| Compound | Case | Functional | Remark | ¹³C Fermi contact term a [MHz] | Dipolar ¹³C hyperfine coupling constant T (A∥ = a_iso + 2T) [MHz] | net unpaired spin inside the atomic Voronoi polyhedron [electrons] | s-orbital spin population in the atom's PAW sphere [electrons] | Np↑ − Np↓ in the atom's PAW sphere [electrons] |
|---|---|---|---|---|---|---|---|---|
| 4H-silicon carbide | Cl–Ga defect pair (Cl_C–Ga_Si), 4H polytype, charge -1, spin 1/2, on the hexagonal site of C and the hexagonal site of Si, about C1 symmetry, nucleus: C with 4 Si at 1.84 to 1.89 Å, 1.84 Å from the atom with the most spin | DFT-HSE06 | - | 22.4 | 2.94 | 0.035 | 0.003 | 0.010 |
| diamond (carbon) | Mg-vacancy complex (Mg_C–V_C), charge +1, spin 3/2, about C2h symmetry, nucleus: C with 3 C at 1.48 to 1.52 Å and 1 Mg at 2.10 Å, 2.79 Å from the atom with the most spin, mean of 4 alike | DFT-HSE06 | a state with opposed spins is lower; the ground state is unsure | 31.4 | 11.3 | 0.295 | 0.019 | 0.181 |